Simulation summary

compound  symmetry  system  method  E$_{strain}$ [meV per atom]  σ (uniaxial, tension positive) [GPa]
gold indium antimonide Au$_4$In$_7$Sb  Amm2  +1.5% uniaxial strain along [010]  GGA-PBEsol  1.116  0.955